compound & system & method & remark & result \\
\hline
purple plague (gold dialuminide) & single-crystalline, (001) top surface, in-plane current with I ⟂ [110], specularity parameter p = 0 at all surfaces & r2SCAN + a Boltzmann size-effect model & not checked against measurements; its bulk resistivity comes from a calculation that missed its lab check & electrical resistivity as a 5 nm thin film at 295 K 15.1 μΩ cm; electrical resistivity as a 10 nm thin film at 295 K 11.1 μΩ cm; electrical resistivity as a 20 nm thin film at 295 K 8.63 μΩ cm \\
gaseous aniline & C atom (bonded to H and 2 C; C-C 1.39 Å; the lower in binding energy of 2 such), one molecule in free space & r2SCAN ΔSCF on r2SCAN+rVV10 geometries & - & C 1s XPS binding energy on the vacuum scale with single-line experimental calibration 289.69 eV; XPS chemical shift of C 1s vs. C bonded to 4 H in CH$_4$(g) -1.15 eV; initial-state part of BE(C 1s) − BE(1s of C bonded to 4 H in CH$_4$ gas) 0.30 eV; core-hole screening part of the C 1s CLS relative to C coordinated to 4 H in an isolated CH$_4$ molecule -1.45 eV \\